## second intermediate of Al–N bond scission in Al(OH)2(H2O)–NHAl(OH)2(H2O) (AlN cluster model) by HF2⁻ plus NH4⁺ in aqueous solution, 3 further explicit waters, etchant at 1 mol/L, its parts already together, a path on which the metal first binds the new group; at this point: with the bond whole and a new group other than water on the metal
ωB97M-V/SMD//B3LYP-D4 results
Al(central)–N(leaving) Wiberg index: 0.43

## h-BN [P63/mmc], C on B's site next to a vacancy of B, at the measured lattice, charge -1, spin 1/2, about Cs symmetry, nucleus: N with 3 B at 1.44 to 1.50 Å, 2.47 Å from the atom with the most spin
DD-PBE0 on HSE06 geometries results
¹⁴N Fermi contact hyperfine constant: 8.82 MHz
axial part b of the ¹⁴N hyperfine interaction (A∥ = a_iso + 2b): 1.28 MHz
CQ(¹⁴N): 0.30 MHz
net spin within the atom's Voronoi cell: 0.021 electrons

## tin-doped InAlP2 (P-4m2) containing 6.8×10²⁰ cm⁻³ of substitutional Sn_Al (6.25% of that sublattice), ordered alloy supercell, periodic charge-neutral doping, pristine r2SCAN lattice constants, SOC not included
TASK on r2SCAN geometries results
remark: not checked against measurements; one dopant per cell can't show mixed charge states
number of free carriers per dopant atom in the host bands: 0.00

## Mo_3/Si(100)-(2×1) with each dimer capped by one OH and one H, all OH groups lying along one side of the row, lowest-energy configuration found, surface reaction allowed
r2SCAN+rVV10 results
remark: this method missed its lab check; may include a change of the surface itself; an atom lies within the surface; includes the cost of raising sunken adatoms to the surface; it reacts with the surface, and a lower structure may well be missing
−E_form per atom of the adsorbed cluster, relative to isolated adatoms (positive = stable): 0.25 eV

## gaseous PH2(SMe), name: (methanethiolato)phosphine
binary-encounter-Bethe (BEB) theory on G0W0 levels//ωB97X-D3(BJ) results
remark: not checked against measurements
10 eV total electron ionisation (EI) cross-section: 0.121 Å²
12 eV total electron ionisation (EI) cross-section: 0.924 Å²
15 eV total electron ionisation (EI) cross-section: 2.45 Å²
20 eV total electron ionisation (EI) cross-section: 5.31 Å²
30 eV total electron ionisation (EI) cross-section: 9.08 Å²
50 eV total electron ionisation (EI) cross-section: 11.6 Å²

## (0001)-oriented wurtzite AlN between short-circuited titanium-terminated TiN(111) electrodes, 8 cation planes thick, rock-salt TiN strained to fit the film, abrupt single-domain model, with 1/3 N added for each outermost cation at its top interface, polarized away from the top interface
LDA on r2SCAN+rVV10 geometries results
remark: the same calculation in HSE06 missed its lab check
conduction-band offset from the electrode Fermi level (P away from the interface): 2.66 eV
n-type Schottky barrier with polarisation pointing towards the interface: 2.19 eV
hole barrier height for polarization directed away from the interface: 1.65 eV
hole barrier Φh at the interface with positive bound polarization charge: 2.12 eV

## substitutional Cl on the O site in amorphous Ga-Zn-O (Ga:Zn = 5:1), O site, d(Ga–O) = 1.79, 1.88, 1.91 Å in the defect-free cell
DFT (r2SCAN) results
remark: a learned potential made the glass; not checked against measurements; one site in one model
incorporation energy of ½Cl2 into the O vacancy (initial charge 0, final charge +1, Fermi energy at the CBM, negative if exothermic): -0.26 eV

## F⁻-induced Al–O bond scission in the Al2O3 model cluster AlCl2(H2O)-OAl(OH)2(H2O) in water, 3 extra explicit H2O, [etchant] = 1 M, incoming ligand coordinates to the metal first
LC-ωPBE-D3(BJ)/SMD//B3LYP-D4 results
remark: this method missed its lab check; the change with temperature is unreliable; the metal has fewer neighbors than in many solids, so may react far more easily than its film; the metal may hold too few waters; ωB97M-V's barriers on metals are below measured ones; forms with a further bridge, which can be much lower, were left out
log10(k_Eyring/s⁻¹) per bond at 80 °C with 1 mol/L etchant: 6.1